Simulation summary

compound; space group; system; functional; remark; result
Pd2GeO6; -; As substituting for O (next to 2 Ge and 1 Pd) in a sheet, 1 in 30; HSE06; doubtful; electron affinity 6.10 eV
MnLiCs2O4; Cmc21; Re(Mn) center, 1 in 4; AK13; -; "total spin moment per cell 6 μB; highest spin moment of any atom 1.700 μB"